{"compound": "SrTaNO₂", "space_group": "#99", "system": "neutral strontium vacancy defect, 30-atom cell", "method": "PBEsol", "remark": "doubtful: the moment doesn't fit the electron count, so bands are partly filled on this k-mesh", "theoretical max. energy gap near E_F [eV]": 1.402, "theoretical highest occupied to lowest unoccupied eigenvalue gap [eV]": 0.000, "observed": "undoped SrTaNO2 (perovskite, I4/mcm): band gap 2.2 eV"}
{"compound": "Ga2Al3N4P", "space_group": "I-4m2", "system": "C substituting for N (next to 4 Al), 1 in 20", "method": "HSE06", "theoretical max. energy gap near E_F [eV]": 0.477, "theoretical highest occupied to lowest unoccupied eigenvalue gap [eV]": 0.000}
{"compound": "intermetallic MgPd₈(110) surface", "space_group": "#139", "system": "11.7 Å film", "method": "HSE06", "remark": "doubtful: it includes the strain energy of another functional's geometry", "surface energy [J/m2]": 1.42}
{"compound": "VTe₂H", "space_group": "#160", "system": "2D sheet, 3 layers", "method": "HISS", "ionisation energy [eV]": 5.29}